Calculated properties

Q: What does r2SCAN+U give for tetragonal VSe2O6 (space group P4cc)?
A: The stiffness coefficient c11 is 103 GPa, the stiffness coefficient c12 is 16.6 GPa, the stiffness coefficient c13 is 23.5 GPa, the stiffness coefficient c33 is 41.7 GPa, the stiffness coefficient c44 is 24.7 GPa and the stiffness coefficient c66 is 37.8 GPa.

Task: estimate the r²SCAN result for tetragonal Al3Ni9C (space group P4/mmm).
Answer: stiffness coefficient c11 342 GPa, stiffness coefficient c12 118 GPa, stiffness coefficient c13 166 GPa, stiffness coefficient c33 255 GPa, stiffness coefficient c44 111 GPa and stiffness coefficient c66 74.9 GPa

Q: What does r²SCAN give for rhombohedral GaPtPdBa (space group R3m)?
A: The stiffness coefficient c11 is 115 GPa, the stiffness coefficient c12 is 59.7 GPa, the stiffness coefficient c13 is 39.7 GPa, the stiffness coefficient c33 is 91.8 GPa, the stiffness coefficient c44 is 16.4 GPa and the stiffness coefficient c14 is 1.7 GPa.

Task: estimate the r²SCAN result for NbFeSn (space group F-43m).
Answer: stiffness coefficient c11 234 GPa, stiffness coefficient c12 78.7 GPa and stiffness coefficient c44 71.5 GPa